Simulation summary

* free-standing (101) slab of tetragonal (P42/nmc) HfO2 with 2 cation layers, 4 O removed from each face of the 45 Å² slab cell with 2 F added for each one, indexed using cell edges of 3.6, 3.6 and 5.2 Å: one-shot HSE06 on r²SCAN+rVV10 orbitals and geometries (remark: not checked against measurements) energy of the crystal that it was cut from relative to the bulk monoclinic (P21/c) phase 155.5 meV per cation